DFT results

trigonal CoRaO6At (P312), (11-20) surface plane, 10.4 Å film by PBEsol → CBM depth below vacuum 5.34 eV
orthorhombic Ag3BrI2 (Imm2), (010) surface plane, 13.5 Å film by PBEsol → CBM depth below vacuum 4.21 eV
trigonal MoHfCN (P31m), substitutional chromium on the molybdenum site (6-fold site), 11.1% Cr by r²SCAN → N(E) within ~0.4 eV of EF 0.415 states/eV per atom
Sb12P2Se14Te7 (P1), middle pair by HSEsol+SOC (remark: doubtful: it includes the strain energy of another functional's geometry) → energy of the pair relative to the two isolated defects -0.087 eV
orthorhombic Ga4Cu2EuBa (Amm2) by MACE-MPA-0 (machine-learned potential) → G_VRH 18.19 GPa, VRH Young's modulus 47.76 GPa, highest Gamma-point phonon wavenumber of the calculated cell 197.3 cm-1, ΔE_mix vs. Cmcm BaCuGa2 and Cmcm EuCuGa2 29.32 meV atom⁻¹, Voigt-Reuss-Hill Poisson ratio ν_VRH 0.313, longitudinal wave speed cL in a polycrystal 3.183 km s⁻¹
orthorhombic AuCs2Sb (Cmcm) by TPSSh → calculated max. energy gap near EF 1.771 eV, calculated energy gap between occupied and unoccupied states 1.771 eV
orthorhombic Cu2Tl2GeTe4 (Fmm2), (110) surface plane, 12.4 Å film by PBEsol → ionization energy 4.86 eV
monoclinic ordered Mg0.4Cd0.6Se0.4Te0.6 (Cm) by BEEF-vdW → calculated lowest direct band-gap energy E_dir 1.169 eV
Hf2FeIr (P4/mmm), neutral Fe vacancy, 32-atom cell, from the pure elements by r²SCAN+rVV10 → formation energy E_f 0.94 eV
monoclinic Ag3PdSc3O8 (C2/m), neutral scandium vacancy (site 2 of 2), 30-atom cell by OFR2 → calculated max. energy gap near EF 0.209 eV, calculated energy gap between occupied and unoccupied states 0.000 eV
Ca2MoO5 (C2), (100) surface, 8.6 Å film by r²SCAN → surface formation energy 1.05 J m-2
orthorhombic GaHg2CsTe4 (I222) by PBEsol → enthalpy of formation -0.39 eV/atom
orthorhombic RuTiGe (Pnma), substitutional silicon on the germanium site, 1 in 8 by r²SCAN → cell parameter a 6.111 angstrom, unit-cell edge length b 4.016 angstrom, unit cell dimension c 7.341 angstrom, average distance from the dopant site to its 9 nearest neighbors 2.553 angstrom, relative change in volume per atom -0.507 %
hexagonal Al3AuPt2Zr3 (P-62m), (10-10) surface plane, 17.7 Å film by rVV10 → work function φ 3.92 eV
hexagonal Mo3Mg2O8 (P6_3mc), substitutional tellurium on the molybdenum site, 1 in 6 by HSE06 (remark: doubtful: a label or description may not fit the structure that was computed) → calculated max. energy gap near EF 0.209 eV, calculated energy gap between occupied and unoccupied states 0.000 eV
Mg2ZrTiO6 (R3) by r²SCAN (remark: doubtful) → electron effective mass 2.43 mₑ